Simulation summary

Task: estimate the r2SCAN ΔSCF result for the complex formed by Si incorporated on the Zn sublattice and Li incorporated on the Zn sublattice in wurtzite zinc oxide (P6_3mc) (charge +1, atom: Si with 4 O at 1.64 to 1.67 Å, part of the defect) (remark: such values missed their lab check; the frozen core may make Si's shifts 10 to 20% too large).
Answer: Si 2p BE shift referenced to the silicon-on-zinc defect with charge +2 -0.48 eV, Si 2p BE shift due to initial-state effects, relative to the Si-on-Zn defect at q = +2 -0.51 eV and core-hole screening contribution to the Si 2p binding-energy shift with respect to substitutional Si_Zn with charge +2 0.03 eV

Q: What does DFT (r2SCAN) give for an In atom (neighbours O at 2.05, 2.09, 2.14, 2.18 and 2.20 Å; nearest metal Zn at 2.92 Å; 5.15 Å from the defect) at an O vacancy (charge +1; the missing O was bonded to 1 In, 2 Ga and 1 Zn; nearest metals Ga at 1.7 Å, Zn at 2.2 Å, In at 2.6 Å, Ga at 2.8 Å and Ga at 3.1 Å) in amorphous oxide with a metal composition of In:Ga:Zn = 1:3:6 (remark: a learned potential made the glass; this form is never the stable one in HSE06)?
A: The s-orbital spin population in the atom's PAW sphere is 0.002 electrons, the on-site p spin magnetisation within the PAW radius is 0.001 electrons and the d contribution to the atomic spin moment inside the PAW sphere is 0.001 electrons.

Task: estimate the DFT (r2SCAN) result for wurtzite-structure GaN with 8.33% of its cation sites occupied by B (uniform switching path through layered-hexagonal, (0001) film, ε_biax = +3%, one quasirandom Ga44B4N48 cell) (remark: the same calculation in r2SCAN+rVV10 missed its lab check; real films switch at far lower fields).
Answer: intrinsic coercive field from max. dE/dP along the path, forward switching 34.7 MV/cm and intrinsic Ec from the steepest slope of the path (backward) 34.7 MV/cm

Task: estimate the transition-state theory on ωB97M-V//r2SCAN+rVV10 result for the ligand transfer F* + BCl3 → Cl* + BFCl2, which hands Cl to a top Hf atom (originally bonded to 6 F) on HfF4(100) (1.52 nm² cell) (remark: r2SCAN+rVV10 missed its lab check on barriers).
Answer: log10 of the rate of passing over the activation barrier in s⁻¹ per available site, gas reactant at 1 Torr, 150 °C 4.0, log10 of the rate of passing over the activation barrier in s⁻¹ per available site, gas reactant at 1 Torr, 250 °C 3.4, log10 of the rate of passing over the activation barrier in s⁻¹ per available site, gas reactant at 1 Torr, 350 °C 3.0, log10 of the rate constant (s⁻¹) from the adsorbed state at 150 °C 8.9, log10 of the rate constant (s⁻¹) from the adsorbed state at 250 °C 9.5 and log10 of the rate constant (s⁻¹) from the adsorbed state at 350 °C 9.9

Task: estimate the RPBE//r2SCAN+rVV10 result for the reaction Al* + 3 F* + 3 SiBr4(g) → Al vacancy + AlBr3(g) + 3 SiFBr3(g) at a top Al atom (originally bonded to 5 F) on five-coordinate site of α-AlF3(01-12) (simulation cell with a 1.92 nm² cross-section parallel to the surface) (remark: r2SCAN+rVV10 missed its lab check on which materials etch).
Answer: energy change of the overall reaction per etched atom 2.46 eV

Task: estimate the DFT (PBEsol) result for wurtzite AlN with Lu on 33.3% of the cation sites ((0001) film at +3% biaxial strain, one quasi-random Al32Lu16N48 cell) (remark: not checked against measurements).
Answer: cell length a 3.417 Å and c-axis lattice constant 4.905 Å

Task: estimate the harmonic transition-state theory on r2SCAN+rVV10//rev-vdW-DF2 result for CH2CCH2* + O* → CH2CCH* + OH* on Ru(10-11) (remark: the same calculation in rev-vdW-DF2 missed its lab check on barriers).
Answer: log10 of the site-normalized forward rate constant in s⁻¹ at unit coverages, 200 °C 0.5, log10 of the site-normalized forward rate constant in s⁻¹ at unit coverages, 300 °C 2.7, log10 of the site-normalized forward rate constant in s⁻¹ at unit coverages, 400 °C 4.3 and log10 of the reverse rate constant in s⁻¹ at 300 °C, per site at unit coverages 2.8

Q: What does transition-state theory on optB88-vdW//r2SCAN+rVV10 give for the reaction Hf(NMe2)4 → C8H23HfN4* + H* (by C-H scission; Hf(NMe2)4 = tetrakis(dimethylamido)hafnium) at a full inhibitor layer of butylamine (bound by BuNH2 → C4H10N* + ½ H2; 6.1 per nm²) on clean W(110) surface (1.48 nm² periodic slab, gas held at 10 Pa) (remark: not checked against measurements; from a constrained structure, not a true saddle; the inhibitors move aside, over an unknown barrier; with estimated vibrations)?
A: The Arrhenius activation energy of the reaction from the adsorbed state at 250 °C is 7.04 eV, the log10 of the forward rate constant from the adsorbed state (s⁻¹) at 250 °C is -59.3 and the decadic logarithm of the reaction probability per incident molecule at 250 °C is -72.0.